Within vdW-DF3-opt1, Ca$_{3}$Zr$_{3}$Te$_{3}$S$_{2}$O$_{16}$ in P1 (two widely spaced dopants) (remark: doubtful: it includes the strain energy of another functional's geometry) is found to have a pair binding energy (negative = bound) of -0.014 eV.

Within DFT-HSE06, Mn$_{2}$FeSn(110) in F$\bar{4}$3m (8.4-Å-thick slab) is found to have a magnetic moment of 2.76 μB/atom.

Within DFT-HSE06, substitutional molybdenum on the niobium site ($\mathrm{Mo_{Nb}}$) in NbRu$_{3}$Si$_{2}$ in P4/mmm (1 in every 4 substituted) is found to have a substitution energy of 0.60 eV.

Within DFT-PBEsol, the (100) surface of MgLaY in I4mm (9.4 Å film) is found to have a WF of 3.01 eV.

Substitutional cadmium on the tin site ($\mathrm{Cd_{Sn}}$) (7-fold site) in Pt$_{3}$Sn$_{2}$ in Cmcm (1 in every 12 substituted) was studied in r2SCAN+SOC, where its near-Fermi-level density of states (DOS, window half-width ≈ 0.4 eV) equals 0.389 states/eV per atom.

Within DFT-r2SCAN, a neutral K interstitial in KTlAu2Te2 in P-3m1 (24-atom cell) is found to have a near-Fermi-level density of states (DOS, window half-width ≈ 0.4 eV) of 0.160 states/eV per atom.

A neutral H interstitial in ZrV4Ru5 in P4/mmm (40-atom cell) was studied in DFT-HSE06, where its near-Fermi-level density of states (DOS, window half-width ≈ 0.4 eV) equals 0.741 states/eV per atom.

PdAg$_{2}$(001) in Pnma (9.1-Å-thick slab) was studied in DFT-HSE06, where its near-Fermi-level density of states (DOS, window half-width ≈ 0.2 eV) equals 0.230 states/eV per atom.

A neutral lanthanum antisite on the calcium site ($\mathrm{La_{Ca}}$) in CaLaSe$_{2}$ in I4$_{1}$/amd (calculated in a cell of 32 atoms) was studied in DFT-PBEsol, where its near-Fermi-level density of states (DOS, window half-width ≈ 0.4 eV) equals 0.410 states/eV per atom.

Within DFT (LDA), ScSeCl in Pmmn (remark: doubtful) is found to have a hole conductivity effective mass (directional harmonic mean) of 0.512 m_0.

Within DFT (LDA), Ag$_{2}$SbTe$_{2}$Se(110) in Cmc2$_{1}$ (12.4-Å-thick slab) is found to have a WF of 5.26 eV.

Within DFT-HSE06, Sc$_{2}$Se(100) in Pnma (14.4-Å-thick slab) is found to have a theoretical E$_{g}$ of 0.00 eV.

The (112̄0) surface of Cs3 K2 Rb1 Sb2 in P3m1, #156 (slab thickness = 15.4 Å) was studied in sX-LDA, where its valence band maximum below the vacuum level equals 2.47 eV.

Within DFT-HSE06, the neutral O vacancy (VO) (site 2 of 3) in alpha-Sr₂CuB₂O₆ (supercell size: 44 atoms) is found to have a theoretical energy gap between occupied and unoccupied states of 1.596 eV, a total spin moment m$_{s}$ of the cell of 2 Bohr magnetons and a maximum site-projected spin moment of 0.730 Bohr magnetons.

Within DFT-r2SCAN, a neutral tungsten antisite on the chromium site ($\mathrm{W_{Cr}}$) in CrV$_{2}$WN$_{4}$ in P$\bar{6}$m2 (calculated in a cell of 32 atoms) is found to have a mean radial displacement of the defect's first coordination shell (positive outward) of 0.028 Å and a largest displacement magnitude among host-lattice atoms of 0.055 Å.

Within DFT-HSE06, substitutional sulfur on the phosphorus site ($\mathrm{S_{P}}$) in SrRhPF in P4/nmm (1 in every 8 substituted) is found to have a near-Fermi-level density of states (DOS, window half-width ≈ 0.4 eV) of 0.230 states/eV per atom.

Within DFT-HSE06, Li$_{2}$PbGeSe$_{4}$ in I$\bar{4}$2m is found to have a theoretical E$_{g}$ of 2.40 eV.

Within DFT-PBEsol, a neutral Rb vacancy in Rb2KPdF6 in I4/m (30-atom cell) is found to have a near-Fermi-level density of states (DOS, window half-width ≈ 0.4 eV) of 0.374 states/eV per atom.

The neutral sulfur self-interstitial ($\mathrm{S_{i}}$) in ordered Hf$_{0.8}$Ti$_{0.2}$S$_{2}$ in P$\bar{3}$m1 (calculated in a cell of 45 atoms) was studied in r2SCAN+D3(BJ), where its largest displacement magnitude among host-lattice atoms equals 1.029 Å.

Cd5SSe3Te in R3m was studied in PET-MAD-S 1.6 (machine-learned potential) (remark: without LO-TO splitting), where its maximum zone-center phonon frequency (no LO-TO splitting) equals 271 cm⁻¹.

Substitutional manganese on the ruthenium site ($\mathrm{Mn_{Ru}}$) in RuRhPt$_{2}$Al$_{4}$ in P4mm (1 in every 4 substituted) was studied in BEEF-vdW, where its near-Fermi-level density of states (DOS, window half-width ≈ 0.4 eV) equals 0.390 states/eV per atom, its spin polarisation in the vicinity of the Fermi level equals -18.54 %, its total spin moment m$_{s}$ of the cell equals 1.288 Bohr magnetons and its maximum site-projected spin moment equals 1.612 Bohr magnetons.

Within r2SCAN+rVV10, substitutional antimony on the selenium site ($\mathrm{Sb_{Se}}$) (site 2 of 2) in Zn$_{8}$S$_{3}$Se$_{2}$Te$_{3}$ in Pm (1 in every 4 substituted) (remark: doubtful) is found to have a total spin moment m$_{s}$ of the cell of 0.333 Bohr magnetons and a maximum site-projected spin moment of 0.088 Bohr magnetons.

Within rev-vdW-DF2, substitutional indium on the tin site ($\mathrm{In_{Sn}}$) (site 2 of 3) in Sn$_{3}$PtS$_{5}$Se$_{3}$ in P3m1 (1 in every 9 substituted) is found to have a theoretical largest spacing between adjacent energy levels near the Fermi level of 0.268 eV and a theoretical energy gap between occupied and unoccupied states of 0.000 eV.

Within LAK, a substitutional silver impurity ($\mathrm{Ag_{W}}$) (14-fold site) in W in Pm$\bar{3}$n (3.12% Ag doping) is found to have a near-Fermi-level density of states (DOS, window half-width ≈ 0.4 eV) of 0.391 states/eV per atom.